First-principles data

Mg(NO₃)₂·2H₂O in #14 by r2SCAN+rVV10 and r2SCAN → frequency of the strongest IR mode 1378 cm-1, highest infrared intensity among the vibrational modes 2012 km/mol, summed IR intensity ΣI_IR 8997 km/mol, highest polar LO phonon frequency 3693 cm-1